- Sb<sub>2</sub>TeSe<sub>2</sub> in R-3m, no. 166, vacancy on the selenium sublattice: r2SCAN+rVV10 with HSE06 band edges (remark: further charges may be stable) transition level (2+/0) above E<sub>v</sub> 0.43 eV, transition level (2+/0) below E<sub>c</sub> 0.30 eV
- thorium nitride iodide in P4/nmm, no. 129, (001) facet, outermost layer I, subsurface Th: r2SCAN+rVV10 vertical relaxation of surface iodine (negative towards the centre of the slab) 0.02 Å